* (001)-oriented monoclinic HfO2 after surface hydroxylation (7.6 × 10¹⁴ OH/cm² in bridging sites), Hf atom (bonded to 4 N, and to 2 O of the surface) of intact adsorbed Hf(NMe2)4, coverage 0.95 per nm²: r2SCAN ΔSCF on r2SCAN+rVV10 geometries (remark: not checked against measurements; at best metastable, as a reacted form is lower; less sure for a transition metal in a compound) shift of the Hf 4f7/2 core-electron binding energy (CEBE) from that of Hf bonded to 4 N in an isolated Hf(NMe2)4 molecule 0.64 eV, Hf 4f7/2 initial-state shift vs. Hf bonded to 4 N in gas-phase Hf(NMe2)4 1.58 eV, core-hole screening contribution to the Hf 4f7/2 BE shift, referenced to Hf bonded to 4 N in gaseous tetrakis(dimethylamino)hafnium -0.94 eV
* a-SiO2 with 2.1 OSiMe3/nm² and 2.1 OH/nm², Hf atom (bonded to 4 Br, and to 2 O of the surface) of intact adsorbed HfBr4, coverage 0.69 per nm²: HSE06 ΔSCF on r2SCAN+rVV10 geometries (remark: not checked against measurements; one small patch, and a learned potential made the glass; the surface is metastable, as it has a lower form; less sure for a transition metal in a compound) hafnium 4f7/2 core-electron binding energy shift (ΔCEBE) from Hf bonded to 4 Br in gaseous HfBr4 -1.88 eV